First-principles data

| compound | space group | theory | remark | ΔE_f [eV/atom] |
|---|---|---|---|---|
| ordered BaS0.25Se0.75 | Pmmm | GGA-PBEsol | - | -2.1 |
| ThLi2GeS4 | P2/m | r2SCAN meta-GGA | - | -1.4 |
| CuRhHfSi2 | I-4m2 | revTPSS | - | -0.7 |
| CuPt2Hf | I4/mmm | AM05 | doubtful: it includes the strain energy of another functional's geometry | -0.9 |